{"formula": "gaseous VCl3(OtBu)⁻", "case": "anion of: (tert-butoxo)trichlorovanadium", "xc": "ωB97M-V//ωB97X-D3(BJ)", "2S+1 (ground state)": 3}
{"formula": "gaseous Mo(vtms)(CO)4⁻", "case": "anion of: tetracarbonyl(vinyltrimethylsilane)molybdenum", "xc": "ωB97M-V//ωB97X-D3(BJ)", "2S+1 (ground state)": 2}
{"formula": "gaseous Mo(HCOO)F4", "xc": "ωB97M-V//ωB97X-D3(BJ)", "multiplicity of the electronic ground state": 2}
{"formula": "gaseous Mn(OH)(Me-amd)⁺", "case": "cation of: (N,N'-dimethylacetamidinato)(hydroxo)manganese", "xc": "ωB97M-V//ωB97X-D3(BJ)", "2S+1 (ground state)": 5}
{"formula": "gaseous Mo(CO)5(thf)⁻", "case": "in loosely held pieces, anion of: pentacarbonyl(tetrahydrofuran)molybdenum", "xc": "ωB97M-V//ωB97X-D3(BJ)", "2S+1 (ground state)": 2}
{"formula": "gaseous Co(CH3)(CO)3", "xc": "ωB97M-V//ωB97X-D3(BJ)", "multiplicity of the electronic ground state": 1}